Calculated properties

| compound | symmetry | system | method | surface energy γ [J/m²] |
|---|---|---|---|---|
| erbium nickel phosphide (ErNi2P2) | I4/mmm | (001) surface, no spin | DFT-r2SCAN | 1.5 |
| intermetallic Rh2Pt7 | P-31m | (0001) surface | r2SCAN+rVV10 | 1.9 |
| Be2Ge2As3P | C2 | (001) surface | r2SCAN+rVV10 | 1.1 |
| holmium thallium antimonide (Ho5Tl2Sb2) | Cmce | (100) surface | DFT-PBEsol | 0.8 |
| C2F6 | C2/m | (110) surface | r2SCAN+rVV10 | 0.1 |
| calcium magnesium fluoride (CaMgF4) | C2/c | (110) surface | DFT-r2SCAN | 0.7 |
| Sr2La2MgTi3O12 | P1 | (-112) surface | DFT-r2SCAN | 1.3 |
| intermetallic YAl2 | Fd-3m | (100) surface | DFT-r2SCAN | 1.5 |